Simulation summary

- EuSe4Y2 [I-42d, tetragonal]: r2SCAN meta-GGA maximum atom-resolved spin moment 6.814 μB
- WIrO4 [Cmmm], (010) surface, 6.8 Å film: DFT (PBE) surface formation energy 0.97 J m⁻²
- NbRu2Ta [P4/mmm, tetragonal], (110) face, 8.7 Å film: r2SCAN meta-GGA (remark: doubtful: it includes the strain energy of another functional's geometry) surface formation energy 2.57 J m⁻²
- Ag3In [P-6m2, hexagonal], (11-20) face, 7.7 Å film: revPBE (remark: doubtful) electronic density of states near the Fermi level (within about 0.2 eV) 0.303 states/eV per atom